First-principles data

## methylated amorphous SiO2 (a model of SiOCH), with 2.8 Si-CH3 and 1.4 OH per nm², carrying the product of O-H* + Ru(tmm)(CO)3 → O-Ru(CO)3(tmm·H)*, reaction Ru(CO)3(tmm·H)* + H2 → RuH(CO)3* + tmm·H2, 1.45 nm² cell
r2SCAN+rVV10 results
remark: one patch of a glass that a learned potential made; the precursor's own reaction is doubtful; the slab may have a lower form
r(Ru–H) for the bond formed, product structure: 1.61 Å

## bixbyite In2O3 (Ia-3), N_O–Si_In, charge +3, C1 symmetry, local vibrational mode: the 2nd highest of 6, shared by the defect's N and Si
r2SCAN meta-GGA results
remark: its lab check passed, but had no case like this
ν_harm(¹⁵N) − ν_harm(¹⁴N) for isotopic substitution of the defect N: -12.1 cm-1
change in harmonic wavenumber when the defect's silicon-28 atom is replaced by silicon-30: -10.8 cm-1

## gas-phase dissociation NsBu2⁺ (rearranged) → CH3CHNCH(CH3)CH2CH3⁺ + C2H5, parent molecule: di-sec-butylaminyl radical
ωB97M-V//ωB97X-D3(BJ) results
remark: not checked against measurements
ΔE of dissociation at 0 K: 4.67 eV

## amorphous MoO3 with 4.1 OH per nm² (a model of molybdenum's native oxide), HfCl4 adsorbed on a full inhibitor layer of acetic acid (bound by AcOH + OH* → C2H3O2* + H2O; 4.1 per nm²), 1.46 nm² cell, gas at 10 Pa
transition-state theory on optB88-vdW//r2SCAN+rVV10 results
remark: not checked against measurements; a structure isn't fully relaxed; one patch of a glass that a learned potential made; the reference layer relaxed to a lower form; with estimated vibrations
log10 θeq of the intact molecule at 250 °C, neglecting reactions: -1.7

## a C dangling bond (backed by three Si) near the interface of SiO2 on the polar faces of 4H-SiC, 0.8 Å into the 4H-SiC from interface 2, the C face, (000-1), of 4H-SiC against SiO2, total charge +1, reaction: C-H + H in a bond of the channel → bare C + H2
HSE06 hybrid DFT results
remark: one path at one site in one model; an end point may not be fully relaxed; this method missed its lab check
energy of the final state relative to the neutral dangling bond alone, H2 in the gas and a hole at the valence edge of 4H-SiC: 0.14 eV

## gaseous NbBr
PBE0-D3(BJ) results
energy of the broken-symmetry triplet relative to the quintet: 66.8 kJ/mol

## clean Si(001)-2×1 with a single Sb atom at the nearest non-bonded equivalent surface site, reaction SiH4(g) → SiH3* + H* (dissociative adsorption) at the two atoms of one dimer (bare Si and bare Si), slab model with a 2.36 nm² lateral cell
r2SCAN+rVV10 results
remark: this method missed its lab check on barriers
energy barrier measured from the adsorbed state: 0.23 eV
ETS relative to separated reactants: -0.14 eV
reverse activation barrier Ea(rev): 2.18 eV
overall kinetic barrier (largest cumulative energy climb between any state and a later one): 0.23 eV

## hydroxylated m-HfO2(-111) with terminal and bridging OH coverages of 2.3 and 2.3 nm⁻², C atom (in C2H5Zn; bonded to 3 H and C) of the adsorbed product of the step O-H* + ZnEt2 → O-ZnEt* + C2H6, adsorbed at a surface density of 0.76 × 10¹⁴ per cm²
PBEsol ΔSCF on r2SCAN+rVV10 geometries results
remark: not checked against measurements; the product may have lower forms
core-level C 1s binding-energy shift (relative to C bonded to 3 H and C in gaseous ZnEt2): -0.97 eV

## HfSiO4 (I41/amd), N migration by the interstitial mechanism, path: the lowest for long-range travel along one line, charge -3
r2SCAN meta-GGA results
remark: a rival form or path lies close; not checked against measurements
lowest eigenvalue of the saddle-point elastic dipole tensor relative to the orientation-averaged ground state (positive for lattice expansion): -11.5 eV
intermediate principal value of the saddle-point elastic dipole tensor relative to the orientation-averaged ground state (positive = expansive): -8.5 eV
largest principal value of the saddle-point elastic dipole tensor relative to the orientationally averaged ground-state dipole tensor (positive for lattice expansion): 0.4 eV

## anatase TiO2, Co_Ti center, most stable geometry for each charge state
DD-r2SCAN results
remark: not checked against measurements
relaxation volume ΔV_rel of the -1 charge state, Fermi energy at the valence band edge: 0.4 Å^3
relaxation volume in charge state -1 with the Fermi level at the conduction band minimum: 0.6 Å^3

## m-ZrO2(-111), clean surface, ligand transfer O* + SF4 → O-SF3* + F*, which hands F to a top Zr atom (originally bonded to 6 O), periodic surface cell, 1.33 nm² in area
r2SCAN+rVV10 results
bond distance of the new F–Zr bond in the final state: 1.96 Å
bond distance of the new S–O bond in the final state: 1.68 Å

## Si(100)-(2×1), with one H on each dimer atom, reaction [C4H9O3P]H* + Hf(NMe2)4 → [C4H9O3P]Hf(NMe2)3* + HNMe2 (Hf(NMe2)4 = tetrakis(dimethylamido)hafnium) at a full inhibitor layer of butylphosphonic acid (bound by BuPO3H2 + H* → PC4H10O3* + H2; 5.1 per nm²), 1.18 nm² cell
HSE06-D3(BJ)//r2SCAN+rVV10 results
remark: not checked against measurements; from a constrained structure, not a true saddle
ETS relative to the separated reactants: 3.89 eV
reaction barrier from the adsorbed state: 4.55 eV

## the gas-phase reaction Al3H3(CH3)6 → 3 AlH(CH3)2
ωB97M(2)//PBE0-D3(BJ) results
remark: not checked against measurements
ΔH_diss at 298 K: 237.5 kJ/mol

## gas-phase CH3OH activation by W(CO)5 through oxidative addition to yield WH(CH3O)(CO)5
r2SCAN-D4//ωB97X-D3(BJ) results
remark: the same calculation in ωB97M-V missed its lab check on activation energies
enthalpy of the singlet transition state relative to the separated reactants at 298 K: 62.2 kJ/mol

## Rh(111) with one atom added on the surface, reaction Rh* + 3 HCOOH(g) → Rh(HCOO)3(g) + 1.5 H2(g) at the added Rh atom (originally bonded to 3 Rh), periodic surface cell, 1.55 nm² in area
rev-vdW-DF2//r2SCAN+rVV10 results
remark: not checked against measurements; its electronic state is in doubt; r2SCAN+rVV10's magnetism here may be an artefact
overall energy of reaction per atom etched: 0.63 eV

## interstitial H in a non-crystalline In-Ga-Zn mixed oxide (In:Ga:Zn = 4:1:1 by moles of metal), 174-atom supercell, sample 5, EF at the CBM, referenced to ½H2
DD-PBE0 results
remark: a learned potential made the glass; not checked against measurements; includes a lasting rearrangement of the glass
minimum E_form over sites (q = -1, hydroxyl next to 2 trapped electrons): 0.12 eV